| Crystal | Symmetry | Theory | Cell volume per atom [Å³/atom] |
|---|---|---|---|
| Bi2NiRuZr2 | I-42d, #122 | PBEsol | 21 |